| formula | system | theory | remark | work function difference (coated minus uncoated) [eV] |
|---|---|---|---|---|
| bare Pt(111) | ordered monolayer of the carboxylic acid C3H6O2 (R-COOH → RCOO* + ½ H2, R = ethyl), 5 molecules per nm², 1 per cell | BEEF-vdW on rev-vdW-DF2 geometries | this kind of calculation missed its lab check; such changes were mostly too negative | -1.98 |